DFT results

Calculations on cubic CuRuZrSc (F-43m) with DFT-HSE06 (remark: doubtful) yield an average Fermi velocity of 5.554 10⁵ m/s.
Calculations on L12 Cu3Ag (on the lattice of PdCu3) with HSEsol (remark: doubtful) yield an average Fermi velocity of 10.50 10⁵ m/s.
Calculations on cubic CuNiRhSc (F-43m) with DFT-PBEsol yield an average Fermi velocity of 3.003 10⁵ m/s, a Voigt–Reuss–Hill shear modulus of 41.43 GPa, an aggregate Young's modulus Y (VRH) of 114.6 GPa, a C11 of 181.9 GPa, a C12 of 153.4 GPa and a C44 of 81.60 GPa.
With DFT-r2SCAN, we obtain for cubic PdMoZr2 (Fm-3m) (remark: doubtful) an average Fermi velocity of 4.321 10⁵ m/s.
Calculations on GeTe2 (P-3m1) with rVV10 (remark: doubtful) yield an average Fermi velocity of 9.223 10⁵ m/s.
With DFT-PBEsol, we obtain for tetragonal aluminium (I4/mmm) (remark: doubtful) an average Fermi velocity of 14.79 10⁵ m/s.
Calculations on monoclinic AuGeAs2 (C2/m) (at 20 GPa) with DFT-HSE06 (remark: doubtful) yield an average Fermi velocity of 10.81 10⁵ m/s.
Calculations on monoclinic ordered W0.5Mo0.5Al (Pm) with DFT (LDA) (remark: doubtful) yield an average Fermi velocity of 4.846 10⁵ m/s.
With rMS-RPBEl, we obtain for tetragonal MgSrBa2 (P4/mmm) (on the lattice of Ba2SrZn) (remark: doubtful) an average Fermi velocity of 2.441 10⁵ m/s.
Calculations on orthorhombic AuPt3 (Cmmm) with r2SCAN+SOC (remark: doubtful) yield an average Fermi velocity of 3.759 10⁵ m/s.
Calculations on tetragonal NiPdMg2 (P4/mmm) with HISS (remark: doubtful) yield an average Fermi velocity of 7.616 10⁵ m/s.
With MS2, we obtain for orthorhombic Pd2Ta (Immm) (+2.4% biaxial strain in the (001) plane) an average Fermi velocity of 4.904 10⁵ m/s.